First-principles data

With r2SCAN meta-GGA, we obtain for TlP₅ (Pmc2₁) a single-axis rms displacement u_rms (Tl, 298 K) of 0.220 Å and a single-axis rms displacement u_rms (P, 298 K) of 0.118 Å.

Calculations on SiO2 (C2221) with r2SCAN meta-GGA yield a NLO coefficient d_powder of 0.14 pm/V, a largest nonlinear optical coefficient d with fundamental and second harmonic polarised in the same direction of 0.19 pm/V and a Miller's delta of 0.093 pm/V.

Calculations on BaMn₃(PO₄)₃ (Imma) with r²SCAN+U yield a first moment of the normalized barium partial phonon density of states of 102 cm^-1, a first moment of the normalized manganese partial phonon density of states of 214 cm^-1, a first moment of the normalized phosphorus partial phonon density of states of 629 cm^-1 and a first moment of the normalized oxygen partial phonon density of states of 493 cm^-1.

Calculations on K₄HgAs₂ (R3̄m) with r²SCAN+rVV10 (remark: without LO-TO splitting) yield a maximum zone-center phonon frequency (no LO-TO splitting) of 232 cm^-1.

With r2SCAN meta-GGA, we obtain for YAlSi (Cmcm) a plasma frequency of 4.3 eV, an rms Fermi velocity √⟨v_F²⟩ of 0.71 ×10⁶ m/s, a logarithmic average phonon frequency ω_log of 24 meV, a root-mean-square phonon energy ħω_2 weighted by electron–phonon coupling of 28 meV, a λ⟨(ħω)²⟩ of 200 meV² and an energy below which phonons contribute 50% of the EPC constant λ of 27 meV.

Calculations on ZrPtGe (F4̄3m) with r2SCAN meta-GGA yield a vibrational contribution to the free energy at 50 K of 30 meV atom⁻¹, a vibrational contribution to the free energy at 100 K of 27 meV atom⁻¹, a vibrational contribution to the free energy at 200 K of 8 meV atom⁻¹, a vibrational contribution to the free energy at 298 K of -22 meV atom⁻¹, a vibrational contribution to the free energy at 600 K of -155 meV atom⁻¹ and a vibrational contribution to the free energy at 1000 K of -392 meV atom⁻¹.

With r²SCAN+U, we obtain for cubic NiO (at 300 K) a wavenumber below which vibrational modes carry 50% of the heat current of 83 cm^-1 and a wavenumber below which vibrational modes carry 90% of the heat current of 234 cm^-1.

With r2SCAN meta-GGA, we obtain for ZrNiGe (Pnma) an average phonon wavenumber of 184 cm^-1, a first-moment Debye temperature of 353 K, a max. phononic bandgap width of 0 cm^-1, a zero-point energy (ZPE) of 34.2 meV atom⁻¹ and a gravimetric heat capacity at constant volume (298 K) of 0.313 J/(g K).

With r²SCAN and r²SCAN+rVV10, we obtain for MgHg2S3 (Cmc21) an εs of 13.1.

With r²SCAN+rVV10, we obtain for Cs2Hg3Se4 (Ibam) a single-axis rms displacement u_rms (Cs, 298 K) of 0.170 Å, a single-axis rms displacement u_rms (Hg, 298 K) of 0.176 Å and a single-axis rms displacement u_rms (Se, 298 K) of 0.150 Å.

Calculations on CdSe (P6₃/m) with r²SCAN+rVV10 yield a root-mean-square displacement of cadmium along the c axis at 298 K of 0.185 Å, a 298 K rms displacement ⟨u_⊥c²⟩^(1/2) of cadmium atoms of 0.206 Å, a root-mean-square displacement of selenium along the c axis at 298 K of 0.155 Å and a 298 K rms displacement ⟨u_⊥c²⟩^(1/2) of selenium atoms of 0.197 Å.

With r2SCAN meta-GGA, we obtain for CeRhAs (Pnma) (remark: may be too low, without LO-TO splitting) a phonon cutoff frequency of 256 cm^-1.